First-principles data

MgO4Sc2 (No. 227)
functional: DFT-HSE06
calculated energy band gap: 5.7 eV

CuLaSe2 (No. 14)
functional: a learned potential, on slabs that it relaxed and DFT didn't
weighted surface energy ⟨γ⟩ from the Wulff construction (slabs optimised with an ML potential, not with DFT): 0.63 J/m2
surface area share of the dominant form in the equilibrium morphology (slabs relaxed by ML potential, not DFT): 40 %
equilibrium crystal shape (ECS) flatness (slabs relaxed by ML potential, not DFT): 1.22
Wulff shape elongation (MLIP-relaxed slabs, no DFT relaxation): 1
sphericity of the equilibrium crystal shape from slabs relaxed with a machine-learning potential rather than DFT: 0.90